BiAgCa in P63mc; HSE06 (remark: doubtful: the gap is so narrow that the bands may be crossed or inverted); computed bandgap energy 0.13 eV